Calculated properties

compound	space group	functional	remark	CaMnRuP2–CaCoRuP2 mixing energy (I-4m2 endmembers as reference) [meV per atom]
Ca3Mn2CoRu3P6	F222	SOGGA11	doubtful: it includes the strain energy of another functional's geometry	-15.21